Simulation summary

## CaTaNb2O6 [Amm2], -1.5% biaxial strain in the (100) plane
DFT-PBEsol results
cell parameter a: 2.915 Å
b lattice parameter: 11.52 Å
lattice constant c: 7.213 Å
theoretical density: 6.898 g/cm³
mean nearest-neighbour distance: 2.009 Å
minimum first-shell coordination distance d_min of Nb: 1.914 Å

## cadmium(II) chloride [R-3m], -0.75% biaxial strain in the (0001) plane
r²SCAN+D3(BJ) results
cell parameter a: 3.813 Å
lattice constant c: 17.50 Å
theoretical density: 4.143 g/cm³
mean nearest-neighbour distance: 2.637 Å
minimum first-shell coordination distance d_min of Cl: 2.637 Å
longest Cl bond length in the first coordination shell: 2.637 Å
lab value: unstrained CdCl2 (hexagonal, R-3m): a = 3.854, c = 17.46 Å, density 4.05 g/cm³

## MgInAlO4 [R3m], +1% uniaxial strain along [1-100]
DFT-PBEsol results
cell parameter a: 3.306 Å
lattice constant c: 25.10 Å
theoretical density: 4.860 g/cm³
mean nearest-neighbour distance: 1.943 Å
minimum first-shell coordination distance d_min of O: 1.855 Å
longest O bond length in the first coordination shell: 2.188 Å

## AuSbS2 [C2/m]
DFT-PBE results
cell parameter a: 7.016 Å
b lattice parameter: 3.862 Å
lattice constant c: 7.347 Å
theoretical density: 7.224 g/cm³
mean nearest-neighbour distance: 2.630 Å
β angle of the conventional unit cell: 117.8 degrees

## LuScO2Br2 [P4mm]
PBE+D3(BJ) results
cell parameter a: 3.669 Å
lattice constant c: 8.273 Å
theoretical density: 6.140 g/cm³
mean nearest-neighbour distance: 2.431 Å

## stannite-type Cu2CdSnTe4, at 1 GPa
DFT-PBEsol results
cell parameter a: 6.162 Å
lattice constant c: 12.20 Å
theoretical density: 6.228 g/cm³
mean nearest-neighbour distance: 2.602 Å
lab value: Cu2CdSnTe4 (tetragonal, I-42m) at ambient pressure: a = 6.198, c = 12.256 Å, density 6.1318 g/cm³ (calculated from lattice parameters, X-ray diffraction)

## BaAl2ZrSe6 [I-42m]
DFT-PBE results
cell parameter a: 6.788 Å
lattice constant c: 10.35 Å
theoretical density: 5.265 g/cm³
mean nearest-neighbour distance: 2.654 Å

## SnPbGe2 [Pmn21], -1% biaxial strain in the (001) plane
DFT-r2SCAN results
cell parameter a: 4.359 Å
b lattice parameter: 8.731 Å
lattice constant c: 6.294 Å
theoretical density: 6.532 g/cm³
mean nearest-neighbour distance: 2.667 Å
minimum first-shell coordination distance d_min of Pb: 2.719 Å